First-principles data

Crystal & Method & Remark & Electron barrier [eV] & Hole barrier [eV] \\
\hline
InAs(100)/MoSi$_{2}$ interface & r2SCAN with HSE06 band edges & this method failed a lab check: a barrier's change between two contacts on one III–V crystal; this method failed a lab check: a barrier's change between two nitrides or other such compounds on Si or Ge & -0.262 & 0.512 \\